At the r2SCAN+rVV10 level, a C atom (in C5H5MgO3; bonded to H and 2 C; C-C 1.34 to 1.47 Å) of the adsorbed product of the step O-Mg(C5H5)* + O3 → O-Mg(C5H5O3)* (earlier: MgCp2 binds at O-H and loses Cp as CpH) on α-cristobalite SiO2 (101) with silanol number αOH = 4.9 nm⁻² (single silanols) (surface concentration Γ = 0.61 nm⁻²) (remark: the product may have lower forms) shows a d(C–H) of 1.09 Å and a perpendicular height above the outermost heavy atom of the adsorbate-free substrate of 2.9 Å.